When Y₂Pd₆Ge [P3̄m1] is calculated with DFT-r2SCAN, the per-atom electron population of the occupied Y(4d) states is 1.8, the occupied Y 4d band center relative to the Fermi level is -2.93 eV, the per-atom electron population of the occupied Pd(4d) states is 9.3, the occupied Pd 4d band center relative to the Fermi level is -3.26 eV, the per-atom electron population of the occupied Ge(4s) states is 1.4 and the occupied Ge 4s band center relative to the Fermi level is -9.71 eV.